DFT results

- K₂PdHg₂Cl₈ (space group #12): SCAN+rVV10 (remark: doubtful) hole effective mass (harmonic mean over directions) 5.336 mₑ
- C₂₀H₂₀S₂ (space group #2), at 1 gigapascals: r2SCAN+D3(BJ) (remark: doubtful) hole effective mass (harmonic mean over directions) 2.484 mₑ
- InGa₄P₄Sb (space group #8): GGA-PBEsol hole effective mass (harmonic mean over directions) 0.145 mₑ
- SnGeSi₄N₈ (space group #6), +0.5% axial strain in the [100] direction: GFN1-xTB (tight binding) hole effective mass (harmonic mean over directions) 2.400 mₑ, energy difference ΔE with respect to the unstrained lattice 0.172 meV atom⁻¹, longitudinal stress in uniaxial tension (+) or compression (−) 0.916 GPa
- BaSn₂Te₃ (space group #164): GGA-PBEsol hole effective mass (harmonic mean over directions) 0.202 mₑ
- AlGa₃S₄Cl₄ (space group #8): rVV10 (remark: doubtful) hole effective mass (harmonic mean over directions) 1.752 mₑ
- Ba5SnS6 (space group C2/m): r²SCAN (remark: doubtful) hole effective mass (harmonic mean over directions) 1.707 mₑ
- PbHgS₂ (space group #11): GLLB-SC hole effective mass (harmonic mean over directions) 0.891 mₑ
- Ag₂CuF₄ (space group #64), biaxial ε_∥ = +1%, (001) plane: r²SCAN hole effective mass (harmonic mean over directions) 1.748 mₑ, maximum atom-resolved spin moment 0.716 Bohr magnetons, energy difference ΔE with respect to the unstrained lattice 0.587 meV atom⁻¹, direction-averaged in-plane stress σ_ip (positive for tension) 0.725 GPa
- ScGeNO₂ (space group #24): GGA-PBEsol hole effective mass (harmonic mean over directions) 1.336 mₑ
- ScYAl2O6 (space group P-3m1): r²SCAN hole effective mass (harmonic mean over directions) 1.193 mₑ
- Li₂PtF₆ (lithium hexafluoroplatinate(IV)) (space group #225): r²SCAN (remark: doubtful) hole effective mass (harmonic mean over directions) 3.006 mₑ
- C₁₆H₆S₆ (space group #15), at 3 gigapascals: r2SCAN+D3(BJ) hole effective mass (harmonic mean over directions) 0.950 mₑ
- Ba₂BiNbO₆ (space group #12): HSE (remark: doubtful) hole effective mass (harmonic mean over directions) 0.390 mₑ
- C₃H₉Br₂ITe (space group #15): AM05 (remark: doubtful) hole effective mass (harmonic mean over directions) 5.715 mₑ
- YGeNO2 (space group I212121): HSE (remark: doubtful) hole effective mass (harmonic mean over directions) 1.406 mₑ
- MgLa2TiO6 (space group R-3): r²SCAN hole effective mass (harmonic mean over directions) 1.111 mₑ
- InPS (space group #12): r2SCAN+D3(BJ) (remark: doubtful) hole effective mass (harmonic mean over directions) 1.162 mₑ
- MgIn2Se2Te2 (space group C2), -1.2% biaxial strain in the (001) plane: DFT-LDA hole effective mass (harmonic mean over directions) 0.230 mₑ
- Sr₂SiH₈ (space group #12): r²SCAN hole effective mass (harmonic mean over directions) 2.275 mₑ
- Cs₂NaCoC₆N₆ (space group #225): GGA-PBEsol (remark: doubtful) hole effective mass (harmonic mean over directions) 4.388 mₑ
- Li₄CuBr₅ (space group #160), +2% axial strain in the [11-20] direction: GGA-PBEsol hole effective mass (harmonic mean over directions) 1.098 mₑ, energy difference ΔE with respect to the unstrained lattice 0.599 meV atom⁻¹, longitudinal stress in uniaxial tension (+) or compression (−) 0.423 GPa
- SiN2 (space group Pa-3), +2.4% uniaxial strain along [001], other dimensions held: mBEEF (remark: doubtful) hole effective mass (harmonic mean over directions) 0.698 mₑ
- La2TiN2Se2 (space group I4/mmm): r²SCAN hole effective mass (harmonic mean over directions) 0.310 mₑ
- SrTiO₃ (STO) (space group #99), cell parameters taken from BaTiO₃: rev-vdW-DF2 hole effective mass (harmonic mean over directions) 1.276 mₑ
- Al₂S₃ (aluminium sulfide) (space group #44): WC hole effective mass (harmonic mean over directions) 1.107 mₑ
- ZnPb4S3Se2 (space group I4/mmm): GGA-PBEsol (remark: doubtful) hole effective mass (harmonic mean over directions) 0.415 mₑ
- Mg2PtO4 (space group Cmmm): GGA-PBEsol hole effective mass (harmonic mean over directions) 1.602 mₑ
- MnC18N5H16O4 (space group P-1), +4.5% uniaxial strain along [001]: rev-vdW-DF2 (remark: doubtful) hole effective mass (harmonic mean over directions) 1.369 mₑ
- SrNiF₆ (space group #148): r²SCAN (remark: doubtful) hole effective mass (harmonic mean over directions) 4.207 mₑ
- Ga6AlInAs7Sb (space group Cm), -1% uniaxial strain along [001]: GGA-PBEsol (remark: doubtful: the gap is so narrow that the bands may be inverted) hole effective mass (harmonic mean over directions) 0.080 mₑ
- Li₅NBr₂ (space group #71): LAK (remark: doubtful) hole effective mass (harmonic mean over directions) 4.987 mₑ